## Ba2ZrTiO6 (Fm-3m, no. 225)
HSE results
calculated smallest direct gap: 3.858 eV

## Ga3AlN4 (Cm)
GGA-PBEsol results
mean electron effective mass: 0.21 electron masses

## InGaAl2Sb4 (Pmm2, no. 25), external pressure of 3 GPa
HSE06@PBE results
calculated band gap: 1.2 eV

## ordered Mg0.75Zn0.25O (P4/mmm, no. 123), uniaxially strained by -4.5% along [001], zero transverse strain
LDA results
static dielectric constant: 11

## CoNi2Al3 (P4/mmm, no. 123), shear strain of +2.25% between the [100] and [001] directions
GGA-PBEsol results
density of states within about 0.2 eV of the Fermi level: 0.486 states/eV per atom
energy relative to the unstrained cell: 2.551 meV/atom
shear stress: 3.089 GPa

## RuCu (Cmmm)
GGA-PBEsol results
volume: 13 Å³ per atom

## Hf3Ge3N8 (R3)
GGA-PBE results
calculated band gap: 1.3 eV

## TiSi2C3 (P3m1, no. 156), external pressure of 10 GPa
LDA results
calculated band gap: 0.0 eV

## Co3Pd3Sn2 (R3m)
MACE-MPA-0 (machine-learned potential) results
lowest optical phonon at the zone centre (negative if imaginary): 37.53 cm⁻¹

## InGaSb2 (P3m1), +3% uniaxial strain along [1-100]
GGA-PBE results
calculated band gap: 0.0 eV
observed: unstrained Ga0.5In0.5Sb (alloy, F-43m): band gap 0.43 eV

## rhombohedral barium titanate, ε_biax = -1% in the (0001) plane
GW (G₀W₀@LDA) results
calculated band gap: 3.9 eV
observed: unstrained BaTiO3 (tetragonal, P4mm): band gap 3.2 eV (approximate)

## GaAl2P3 (P3m1), on the lattice of InAl2P3
LDA results
calculated smallest direct gap: 1.625 eV